formula	symmetry	system	method	remark	result
hexagonal Ga<sub>2</sub>RuY<sub>6</sub>	P-62m, #189	-	DFT-r2SCAN	-	density of states within about 0.2 eV of the Fermi energy 0.999 states/eV per atom
monoclinic Ba<sub>2</sub>SiS<sub>4</sub> (barium thiosilicate)	P2<sub>1</sub>/m, #11	S<sub>Si</sub>[0], relative to the pure elements, supercell of 28 atoms	DFT-HSE06	doubtful: it includes the strain energy of another functional's geometry	ΔE<sub>f</sub> 4.72 eV
hexagonal YZr<sub>3</sub>(0001)	P6<sub>3</sub>/mmc, #194	film 7.8 angstroms in thickness	DFT-PBEsol	-	density of states within about 0.2 eV of the Fermi energy 1.745 states/eV per atom
tetragonal Al<sub>5</sub>Ti<sub>4</sub>	I4/mmm, #139	Ti<sub>Al</sub>[0] (next to 8 Al and 4 Ti), in the aluminum-rich limit, using a cell of 27 atoms	DFT-PBEsol	-	ΔE<sub>f</sub> 1.73 eV
monoclinic MnO<sub>4</sub>Pd	P2<sub>1</sub>/c, #14	Ag<sub>Pd</sub>, substituted fraction x = 1/6	r2SCAN+rVV10	-	total magnetic moment per cell 1 Bohr magnetons; maximum atom-resolved spin moment 2.531 Bohr magnetons
Ba2PdCuP2	P-6m2	(11-20) surface, 6.2 Å film	DFT-PBEsol	-	density of states within about 0.2 eV of the Fermi energy 0.689 states/eV per atom
tetragonal Mn<sub>2</sub>PuSi<sub>2</sub>(100)	I4/mmm, #139	film 7.6 angstroms in thickness	CHGNet 0.3.0 (machine-learned potential)	-	surface energy σ 1.00 J m-2
orthorhombic Ca<sub>2</sub>IrLa(010)	Pnma, #62	film 9.6 angstroms in thickness	DFT-PBEsol	-	mean distance to the closest neighbouring atom 2.843 Å; film thickness (nucleus to nucleus) 8.078 Å; smallest interatomic separation 2.708 Å
Ti5Si3N	P63/mcm	neutral O interstitial, 36-atom cell	r2SCAN+D3(BJ)-ATM	-	density of states within about 0.4 eV of the Fermi energy 0.463 states/eV per atom
trigonal Hf<sub>4</sub>Se<sub>5</sub>Te<sub>3</sub>	P3m1, #156	S<sub>Se</sub> (site 3 of 5), substituted fraction x = 1/15	r2SCAN+D3(BJ)	-	a-axis length 3.818 Å; unit-cell parameter c 25.70 Å; average distance from the dopant site to its 3 nearest neighbors 2.530 Å; volume change per atom -0.395 %
cubic Al<sub>12</sub>Ni(001)	Im-3, #204	film 7.5 angstroms in thickness	DFT-HSE06	-	calculated band gap 0.00 eV
rhombohedral Al<sub>2</sub>LaY<sub>4</sub>	R-3m, #166	-	r2SCAN+SOC	-	calculated band gap 0.00 eV